DFT results

crystal & symmetry & case & theory & remark & result \\
\hline
PtNi2Cu5 & I4/mmm & (100) surface, 9.0 Å film & BEEF-vdW & - & computed band-gap energy 0.00 eV \\
Ca2SCl2 & P-3m1 & - & HSE06+D3 & - & harmonic mean of the directional hole effective masses 1.002 m_0 \\
Ga4Se3S & Cm & sheet, 1 layer & r2SCAN+D4 & doubtful & harmonic mean of the directional hole effective masses 3.055 m_0 \\
Ga5AlN2As4 & Cm & - & PET-OMat-S (machine-learned potential) & - & cell volume per atom 19.0 Å³ per atom \\
orthorhombic copper bismuth oxide CuBiO$_{3}$ & Pnma & - & PBEsol & - & bulk modulus K 87 GPa \\
SrNb7O9 & P4/mmm & neutral Nb vacancy (site 1 of 3), 34-atom cell & optB88-vdW & - & DOS within ~0.4 eV of E$_{F}$ 0.250 states/eV per atom \\
Ba2HfS2Se2 & I4/mmm & (100) surface, 12.3 Å film & LDA & doubtful: it includes the strain energy of another functional's geometry & surface energy γ 0.64 J/m² \\
cubic Ir-Rh-Zn-Al compound IrRhZnAl & F$\bar{4}$3m & - & PET-OMAD-S (machine-learned potential) & - & frequency of the lowest Γ-point optical mode (negative values denote imaginary frequencies) 171.6 1/cm \\
(100) tetragonal magnesium zinc tungsten nitride MgZn$_{2}$WN$_{4}$ surface & I$\bar{4}$2m & 11.7 Å thick layer & HSE06 & - & computed band-gap energy 1.25 eV \\
monoclinic Ag$_{5}$Br$_{2}$F$_{3}$ & C2/m & - & HSE06 & - & computed band-gap energy 1.36 eV \\
(11$\bar{2}$0) rhombohedral francium niobium fluoride FrNbF$_{6}$ surface & R$\bar{3}$ & 4.1 Å thick layer & PBEsol & - & VBM depth below vacuum 9.31 eV \\
orthorhombic Al$_{2}$InNP$_{2}$ & Imm2 & Sn at the In position (SnIn), sublattice concentration 1/5 & r2SCAN & - & unit-cell parameter a 3.806 Å; b lattice parameter 11.04 Å; unit-cell parameter c 5.258 Å; mean dopant–neighbour distance over the 4 closest atoms 2.455 Å; relative change in mean atomic volume 0.664 % \\